DFT results

crystal; case; theory; remark; result
H-covered Si(110); band of the Si-H stretch of SiH bonded to Ge and two Si (2 modes per cell) at the reacting site before the step H* + H* → H2(g) (at two bonded surface atoms (Si-H and Ge-H)), 1.3 nm² cell; PBEsol; -; harmonic vibrational frequency (intensity-weighted average) 2088 cm^-1
a-SiO₂ surface at a coverage of 4.1 OH/nm²; "band of the bend of OH bonded to Si (mixed with the motion of the slab's own bonds; Si-O stretch of OH bonded to Si; the 3rd highest in wavenumber of 4 such; one mode per cell) at the reacting site before the step O-H* + SiMe3(NMe2) → O-SiMe2(NMe2)* + CH4, 1.5 nm² cell"; PBEsol; "such values missed their lab check in r2SCAN+rVV10; one small patch, and a learned potential made the glass; less sure, as it couples to atoms that were held"; harmonic vibrational wavenumber ν̃ 853 cm^-1
β-phase Si₃N₄ (0001) surface with areal densities of 6.0 NH₂/nm² and 6.0 NH/nm²; band of the umbrella of CH3 bonded to N (6 modes per cell) at the reacting site after the step N-H* + Hf(NMe2)4 → N-Hf(NMe2)3* + HNMe2, 1.5 nm² cell; r2SCAN+rVV10; "such values missed their lab check in r2SCAN+rVV10; the product may have lower forms"; "harmonic vibrational frequency (intensity-weighted average) 1435 cm^-1; ω_harm (D in place of H) 1078 cm^-1"
surface-hydroxylated α-Al₂O₃(0001) with bridge-bonded OH at an areal density of 15.3 nm⁻²; "band of the Si-O stretch of O bonded to two Al and Si (mixed with the skeletal bend at Si bonded to two C, N and O; one mode per cell) at the reacting site after the step O-H* + SiMe2(NMe2)2 → O-SiMe2(NMe2)* + HNMe2, 1.4 nm² cell"; rev-vdW-DF2; "such values missed their lab check in r2SCAN+rVV10; the product may have lower forms"; harmonic vibrational wavenumber ν̃ 888 cm^-1
hydroxylated monoclinic HfO2(-111), with 2.3 terminal OH and 2.3 bridging OH per nm²; band of the antisymmetric C-H stretch of CH3 bonded to O (6 modes per cell) at the reacting site after the step O-H* + Hf(OMe)4 → O-Hf(OMe)3* + MeOH, 1.3 nm² cell; r2SCAN+rVV10; "such values missed their lab check in r2SCAN+rVV10; the product may have lower forms"; "harmonic vibrational frequency (intensity-weighted average) 3060 cm^-1; anharmonicity-corrected wavenumber (Morse model) 2928 cm^-1; ω_harm (D in place of H) 2270 cm^-1"